First-principles data

Formula  Space group  Case  Functional  Computed band gap [eV]
(001)-oriented GeSiN₂O surface  P2₁, monoclinic  t_film = 4.8 Å  LDA  2.55